Computed values

Task: estimate the PET-OMat-S (machine-learned potential) result for tetragonal MnNbLaGe2 (I-4m2, No. 119).
Answer: atomic volume 20.2 A^3/atom